First-principles data

## reaction Rh(MeCp)* → Rh(cyclo[C(CH2)CHCHCHCH])* + H* on Rh(100)
rev-vdW-DF2 results
remark: this method missed its lab check; a ligand is bound by another atom than usual; an adsorbate's ring lies on the surface, and has nearly left its metal; the barrier may be too low, as DFT didn't follow the whole path
ETS − EIS, with the adsorbed reactant as initial state: 0.47 eV

## reaction Ir(MeCp)* → Ir* + (MeCp)* on Ir(100)
rev-vdW-DF2 results
remark: this method missed its lab check
ETS − EIS, with the adsorbed reactant as initial state: 1.47 eV

## elementary step CH₃CH(CH₃)OH* → CH₃CH(CH₂)OH* + H* on PF₃-covered Ru(0001) with 2.9 preadsorbed PF₃ per nm², 1.02 nm² cell
r2SCAN+rVV10//rev-vdW-DF2 results
remark: the same calculation in rev-vdW-DF2 missed its lab check on clean surfaces' barriers
ETS − EIS, with the adsorbed reactant as initial state: 0.51 eV
transition-state energy relative to that on the clean surface, both referenced to the gas phase: -0.20 eV

## surface reaction CH₃CH₂OH_ads → CH₃CHOH_ads + H_ads on Mo(110) with 5.3 × 10¹⁴ cm⁻² of preadsorbed I, 1.12 nm² cell
rev-vdW-DF2 results
remark: this method missed its lab check on clean surfaces' barriers; the layer rearranges into a higher form than its reference, and a lower one may exist; the barrier may be too high, as the path starts above the reactants' lowest state
ETS − EIS, with the adsorbed reactant as initial state: 1.11 eV
Ea,rev (from separately adsorbed products): 0.75 eV

## dissociation step *CHCHCHCCH → *CHCCH + *C₂H₂ on the (110) facet of CoSi₂ terminated by both Co and Si
optB88-vdW//rev-vdW-DF2 results
remark: the same calculation in rev-vdW-DF2 missed its lab check
ETS − EIS, with the adsorbed reactant as initial state: 1.75 eV

## surface reaction AlH₃I* → AlH₂I* + H* over η2-CuAl(001) (Al/Cu termination, b < c < a setting)
RPBE//rev-vdW-DF2 results
ETS − EIS, with the adsorbed reactant as initial state: 0.80 eV

## H atom transfer from adsorbed PH₃ to the Al-terminated NiAl(100) surface, leaving PH₂*
optB88-vdW//rev-vdW-DF2 results
remark: the same calculation in rev-vdW-DF2 missed its lab check
ETS − EIS, with the adsorbed reactant as initial state: 0.37 eV
transition-state energy referenced to the vapor-phase reactant: -0.52 eV